DFT results

Task: estimate the SevenNet-l3i5 (machine-learned potential) result for LiAlCu6 [P4/mmm].
Answer: mixing energy relative to LiCu3 and AlCu3 in the Pm-3m structure -6.821 meV per atom

Q: What does vdW-DF3-opt1 give for LiAl3Cu12 [Im-3m] (remark: doubtful: it includes the strain energy of another functional's geometry)?
A: The mixing energy relative to LiCu3 and AlCu3 in the Pm-3m structure is -10.81 meV per atom.